KTlPdCl3Br (space group Pm) by PET-OMat-S (machine-learned potential) => formation enthalpy -1.2 eV per atom
ordered Ba1.5Sr0.5CuO2Se (space group I4mm, tetragonal) by SevenNet-0 (machine-learned potential) => formation enthalpy -1.8 eV per atom
LaPdGa2Si (space group Imm2, orthorhombic) by r2SCAN+SOC => formation enthalpy -0.8 eV per atom
In4B3Sb3As4 (space group R3m, rhombohedral) by r2SCAN => formation enthalpy 0.2 eV per atom